We ran r2SCAN+rVV10 on P2_1 HZO (001) [ferroelectric hafnia (100)] on top of I4/mmm strontium peroxide (001) and found that its work of separation W_sep is 1.10 J m-2, its closest atomic contact across the interface is 2.41 Å and its interface dipole potential step ΔV is 1.36 eV.
We ran r2SCAN+rVV10 on the interface between titanium aluminide (101) and α-silicon nitride-type silicon nitride (0001) (remark: this method failed its lab check) and found that its work of separation W_sep is 2.51 J m-2, its min(W_sep, 2γ_metal) is 2.51 J m-2 and its contact angle is 77 deg.
We ran r2SCAN+rVV10 on the interface between antimony (0001) and niobium monoboride (111) and found that its work of separation W_sep is 1.46 J m-2, its contact angle is 0 deg and its interlayer distance at the interface is 2.13 Å.
When P6_3/mmc palladium monotelluride (0001) on top of Fm-3m zirconia (111) is calculated with r2SCAN+rVV10 (remark: this method failed a lab check: work of separation), the work of separation W_sep is 0.06 J m-2.
We ran r2SCAN+rVV10 on the interface between CuPd (110) and Hf-terminated strontium hafnate (010) (remark: this method failed a lab check: a work of adhesion's change between two substrates) and found that its work of separation W_sep is 1.43 J m-2, its min(W_sep, 2γ_metal) is 1.43 J m-2 and its contact angle is 105 deg.
We ran r2SCAN+rVV10 on Pt3Sn(111) on S-ended Ti2SC(0001) (211 MAX structure) (remark: this method failed its lab check) and found that its work of separation W_sep is 1.61 J m-2, its min(W_sep, 2γ_metal) is 1.61 J m-2 and its contact angle is 93 deg.
When Fm-3m iridium (111) on top of I-42d CuBSe2 (103) is calculated with r2SCAN+rVV10 (remark: this method failed a lab check: work of separation), the work of separation W_sep is 1.88 J m-2.
When P-3m1 CaMg2As2 (0001) on top of R-3m yttrium oxyfluoride (0001) is calculated with r2SCAN+rVV10, the work of separation W_sep is 0.46 J m-2, the closest atomic contact across the interface is 2.10 Å and the interface dipole potential step ΔV is 1.13 eV.
When Pnma nickel monosilicide (001) on top of Pm-3m CoGa (110) is calculated with r2SCAN+rVV10, the work of separation W_sep is 3.01 J m-2, the closest atomic contact across the interface is 2.26 Å and the contact potential difference Φ(NiSi) − Φ(CoGa) is -0.44 eV.
We ran r2SCAN+rVV10 on Pm-3m TiTc (100) on top of Pm-3m Mg3NF3 (100) (remark: this method failed a lab check: work of separation) and found that its work of separation W_sep is 2.15 J m-2.
As measured, Ni on BeO has a work of adhesion of 0.187 J/m² (liquid metal). We ran r2SCAN+rVV10 on Ni(111) on BeO(10−10) (wurtzite structure) (remark: this method failed a lab check: a work of adhesion's change between two substrates) and found that its work of separation W_sep is 0.94 J m-2, its min(W_sep, 2γ_metal) is 0.94 J m-2 and its contact angle is 128 deg.
We ran r2SCAN+rVV10 on Cu(001) on TaN(11−20) (ε-TaN structure) and found that its work of separation W_sep is 2.08 J m-2, its min(W_sep, 2γ_metal) is 2.08 J m-2, its contact angle is 88 deg and its interlayer distance at the interface is 1.88 Å.